Computed values

PBE gives orthorhombic Ni3CoSi8 (space group #47) ((001) biaxial strain, ε∥ = +2%, ε⊥ = 0) a mean nearest-neighbour distance of 2.354 Å, a minimum first-shell coordination distance d_min of Si of 2.336 Å and a maximum first-shell bond length around silicon of 2.389 Å.
PBE+D3(BJ) predicts that hexagonal VSeS (space group #187) (in the MoSeS lattice) has a mean nearest-neighbour distance of 2.402 Å and a mean distance between the vanadium site and the 6 closest atoms of 2.415 Å.